Computed values

formula; space group; case; functional; remark; result; expt.
PbCdS2; I4/mcm; -; PBE0; -; theoretical smallest direct gap 0.923 eV; -
WO3; #113; -; HSE06@PBE; -; theoretical smallest direct gap 2.796 eV; WO3 (P21/c): smallest direct gap = 3.5 eV (direct optical gap, photoelectrochemical)
Mg2Cd2Zn3O7; #160; -; GGA-PBE; -; "lattice constant a 3.348 Å; lattice constant c 58.68 Å; density 5.085 g/cm³; mean distance to the nearest neighbour 2.017 Å"; -
thortveitite-type In2Ge2O7; #12; +1.8% shear strain between [100] and [010]; GGA-PBEsol; -; "mean distance to the nearest neighbour 1.821 Å; shortest distance from O to its first shell of neighbours 1.733 Å; longest distance from O to its first shell of neighbours 1.767 Å"; -
Rb2Co3S4; #69; -; WC; -; volume 21.2 Å³/atom; -
RuCoNi2Si8; #123; -; PET-OMat-S (machine-learned potential); -; "shear modulus (Hill average) 48.47 GPa; Young's modulus (Hill average) 132.0 GPa; elastic constant C11 200.8 GPa; elastic constant C12 139.5 GPa; elastic constant C13 135.9 GPa; elastic constant C33 202.6 GPa"; -
ZnGa2SiO6; #123; -; SevenNet-0 (machine-learned potential); -; volume 10.2 Å³/atom; -
VNb2TaO8; #10; -1% biaxial strain in the (100) plane; GGA-PBE; -; "largest spin moment on one atom 1.526 μB; energy relative to the unstrained cell 1.795 meV/atom; mean in-plane stress, positive in tension -2.289 GPa"; -
PtSi4; P4/nbm; -1.5% uniaxial strain along [100]; GGA-PBE; -; "energy relative to the unstrained cell 1.428 meV/atom; uniaxial stress, positive in tension -1.894 GPa"; -
Ni2GeSi2; #139; -; GGA-PBE; -; density of states within about 0.2 eV of the Fermi level 0.464 states/eV per atom; -
V2TaNbO8; #44; -1.6% uniaxial strain along [010]; PET-OMat-S (machine-learned potential); -; volume 11.5 Å³/atom; -
Hf3ZrO8; #38; +1.6% uniaxial strain along [100]; GGA-PBEsol; -; "longest distance from Zr to its first shell of neighbours 2.094 Å; mean transverse strain -0.526 %"; -
ZrIr4Ga; #216; -; PET-OMat-S (machine-learned potential); -; energy of formation -0.29 eV/atom; -
CsCl-type HfRu; -; -3% biaxial strain in the (110) plane; r²SCAN; -; lowest optical phonon at the zone centre (negative if imaginary) 168.3 cm⁻¹; -
Ge2Si; #119; -1% biaxial strain in the (110) plane; rev-vdW-DF2; -; "hole mass (harmonic mean over directions) 0.096 m_e; energy relative to the unstrained cell 1.935 meV/atom; mean in-plane stress, positive in tension -1.388 GPa"; -
Cs2SnF6; #164; -; HSE06@PBE; -; theoretical band gap 7.91 eV; -
La2LuAlO6; #12; +0.8% uniaxial strain along [001]; PBE+D3; -; "hole mass (harmonic mean over directions) 1.381 m_e; energy relative to the unstrained cell 0.657 meV/atom; uniaxial stress, positive in tension 2.049 GPa"; -
MgZnTe2; P-4m2; -; LDA; -; static permittivity 9.6; -
CuRuMoNi; #216; -; PET-OMat-S (machine-learned potential); without LO-TO splitting; top optical phonon 213 cm-1; -
Ba2ZrTiO6; #123; at 4 GPa; PBE+U; -; volume 13.8 Å³/atom; -
Ag11CuSn4; #38; +2.4% biaxial strain in the (001) plane; GGA-PBEsol; -; volume 18.4 Å³/atom; -
Ruddlesden-Popper Sr2MnO4; -; -; GGA-PBE; -; "lattice constant a 3.812 Å; lattice constant c 12.62 Å; density 5.326 g/cm³; mean distance to the nearest neighbour 2.100 Å; shortest distance from O to its first shell of neighbours 1.906 Å; longest distance from O to its first shell of neighbours 1.966 Å"; a = 3.79, c = 12.43 Å (K2MgF4 type)
PrBi2O4I; P4/mmm; at 16 GPa; PBE+U; -; largest spin moment on one atom 1.904 μB; -
CdMnCl4; -; sheet, +1.2% biaxial strain in its plane; MACE-MPA-0 (machine-learned potential); -; "energy relative to the unstrained cell 1.612 meV/atom; mean in-plane stress, positive in tension 0.489 N/m"; -
Ce3HfO8; #123; at 3 GPa; GGA-PBE; doubtful; mean electron mass 7.27 m_e; -
AgAlSSe; #9; -; GGA-PBE; -; theoretical smallest direct gap 1.522 eV; -
CsSnI2Br; P4/mmm; P4/mmm order; GGA-PBE; -; volume 47.5 Å³/atom; -
NaBiO2; #166; +1.5% biaxial strain in the (10-10) plane; GGA-PBE; -; "energy relative to the unstrained cell 2.397 meV/atom; mean in-plane stress, positive in tension 1.827 GPa"; -
Na3CoP2O8; #15; -; PBE+U; -; "lattice constant a 9.138 Å; lattice constant b 5.113 Å; lattice constant c 13.96 Å; β of the conventional cell 93.10 °"; -
Mg2CdPAs; #156; +1.2% biaxial strain in the (0001) plane; SevenNet-l3i5 (machine-learned potential); without LO-TO splitting; top optical phonon 272 cm-1; -
Cs2Ag2TiTe4; #132; -; GGA-PBEsol; doubtful; static permittivity 9.7; -
Ga4TeSe2S; P3m1; P3m1 order with 25% unlike pairs; PBE+D3(BJ); -; energy of formation -0.51 eV/atom; -